DFT (r2SCAN) predicts that Cu at the Σ5 (001) twist grain boundary in fcc Al (substituting for Al 1.2 Å from the boundary plane, one solute atom per 0.80 nm²) (remark: this method missed its lab check) has a segregation energy from a substitutional site in bulk Al (negative if bound) of -0.28 eV.